[r2SCAN shifted to the HSE06 gap] CaCdSi2O6 in P-1: refractive index n (λ → ∞) = 1.67, electronic contribution to the dielectric constant = 2.79, index of refraction at 589 nm = 1.69, long-wavelength birefringence = 0.017, birefringence Δn at 589 nm = 0.019, Vd = 60
[r2SCAN+rVV10 shifted to the HSE06 gap] RbKBa2Br6 in R3, #146: refractive index n (λ → ∞) = 1.65, electronic contribution to the dielectric constant = 2.71, index of refraction at 589 nm = 1.67, long-wavelength birefringence = 0.012, birefringence Δn at 589 nm = 0.013, Vd = 35